Computed values

crystal  space group  system  method  remark  mean electron mass [m_e]  expt.
ScAlCl$_6$  -  freestanding sheet  SCAN  doubtful  2.15  -
triclinic C$_{18}$H$_{10}$S$_4$  P$\bar{1}$, triclinic  -  HSE06+D3(BJ)  -  0.77  -
tetragonal CO$_2$ (carbon dioxide)  P4$_2$/mnm, tetragonal  -  MS2  -  0.71  -
rhombohedral Sc$_2$CF$_2$  R$\bar{3}$m, rhombohedral  +2.25% [11$\bar{2}$0]/[0001] shear strain  rev-vdW-DF2  doubtful  0.66  -
monoclinic AlBiO$_3$  C2/m, monoclinic  (001) in-plane biaxial strain of -2%  DFT-r2SCAN  -  0.72  -
triclinic C$_4$H$_{10}$Br$_2$CuN$_{10}$  P$\bar{1}$, triclinic  -  DFT (LDA)  doubtful  4.83  -
tetragonal Sr$_3$Hf$_2$S$_7$  I4/mmm, tetragonal  -  DFT-HSE06  -  0.26  -
t-selenium  -  +4.5% [11$\bar{2}$0] uniaxial strain  rev-vdW-DF2  -  0.13  -
rhombohedral BiAlF$_6$  R$\bar{3}$, rhombohedral  -  DFT-r2SCAN  -  0.96  -
tellurite (tellurium dioxide)  -  -4.5% equibiaxial strain in (001), other strain components zero  rev-vdW-DF2  -  0.42  -
rhombohedral Pb$_3$HgS$_2$Se$_2$  R3m, rhombohedral  -  DFT-PBEsol  doubtful  0.21  -
triclinic C$_{10}$H$_{12}$N$_2$S$_4$  P$\bar{1}$, triclinic  -  rVV10  -  1.98  -
monoclinic Mg$_2$Nb$_2$O$_7$  C2/m, monoclinic  -  DFT-r2SCAN  -  1.98  -
tetragonal Ga$_2$S$_2$Te  I4$_1$md, tetragonal  (110) in-plane biaxial strain of -3%  DFT-PBEsol  -  0.35  -
rhombohedral Y$_6$WO$_{12}$  R$\bar{3}$, rhombohedral  -  TASK  doubtful  7.58  -
monoclinic C$_{10}$H$_6$B$_2$F$_4$N$_4$  C2/m, monoclinic  pressurized to 6 GPa  rMS-RPBEl  -  3.52  -
rhombohedral NaCdBr$_3$  R$\bar{3}$, rhombohedral  -  DFT (LDA)  -  0.27  -
orthorhombic SiCl$_3$At  Pmn2$_1$, orthorhombic  cell parameters taken from SiBr$_3$At  r²SCAN+D3(BJ)  -  0.89  -
post-aragonite calcium carbonate  Pmmn, orthorhombic  pressurized to 6 GPa  DFT-PBEsol  doubtful  1.72  -
Pb2NbIrO6  Fm-3m  on the lattice of Ba2NbIrO6  DFT-r2SCAN  -  0.29  -
Mg2Cd2HgTe5  Cm  +2% biaxial strain in the (001) plane  DFT-PBEsol  -  0.09  -
ZnTlN3O6  R3  on the lattice of CdTlN3O6  mTASK  doubtful  5.04  -
C4H5ClN2O4  P21/c  at 6 GPa  HSE06+D3  -  2.04  -
M-fergusonite lutetium niobate  -  -  DFT-HSE06  doubtful  1.40  -
wurtzite boron phosphide  P6$_3$mc, hexagonal  +6.75% [1$\bar{1}$00]/[11$\bar{2}$0] shear strain  GFN1-xTB (tight binding)  doubtful  0.52  unstrained BP (zincblende, F-43m): electron mass = 0.67 m_e (300 K)
BaCa5O6  C2/m  +1.5% biaxial strain in the (001) plane  DFT-r2SCAN  doubtful  0.56  -
triclinic C$_{18}$H$_{16}$N$_2$O$_4$  P$\bar{1}$, triclinic  pressurized to 1.5 GPa  r²SCAN+D3(BJ)-ATM  doubtful  2.83  -
monoclinic C$_4$Cl$_2$F$_6$Te  C2/c, monoclinic  -  r²SCAN+D3(BJ)  doubtful  3.89  -
cubic Rb$_2$LiAsF$_6$  Fm$\bar{3}$m, cubic  -2.4% [001] uniaxial strain  DFT-r2SCAN  doubtful  1.44  -
tetragonal Be$_2$HgZn$_2$Te$_5$  I$\bar{4}$m2, tetragonal  -  DFT-r2SCAN  -  0.15  -
AgInSe2  P42/m  +1% uniaxial strain along [100]  DFT-PBEsol  -  0.40  -
Bi2SSe2  C2/m  -  DFT-r2SCAN  doubtful  0.17  -